Calculated properties

According to HSE06@PBE, a neutral sulfur vacancy (site 1 of 2) in Ga8S2Se3Te3 (space group Pm) (cell size N_atoms = 32) has a calculated largest spacing between adjacent energy levels near the Fermi level of 1.052 eV and a calculated E_gap (HOMO-LUMO) of 1.052 eV.